According to DFT (PBEsol), V(O)⁰ (next to 3 Al and 1 Zn) in Al3 Cd1 Ga1 O8 Zn1 in R3m (28-atom cell, from the pure elements) has a defect formation energy of 6.00 eV.
At the SCAN level, a neutral Li-on-Al antisite (site 1 of 2) in Li2AgAl3O6 in C2/m (36-atom cell, from the pure elements) (remark: doubtful: it includes the strain energy of another functional's geometry) shows a defect formation energy of 5.00 eV.
According to DFT-LDA, the (110) Al1 Mn2 Ta1 surface in Fm-3m (8.4 Å film) has a N(E) within ~0.2 eV of EF of 1.074 states/eV per atom, a spin polarization ratio near the Fermi energy of -39.10 % and a largest on-site spin moment of 1.954 Bohr magnetons.
According to rev-vdW-DF2, H(i)⁰ in Ga3 In1 S1 Se3 in P3m1 (32-atom cell) (remark: doubtful: the moment doesn't fit the electron count, so bands are partly filled on this k-mesh) has a M_tot per cell of 0.556 Bohr magnetons and a largest on-site spin moment of 0.086 Bohr magnetons.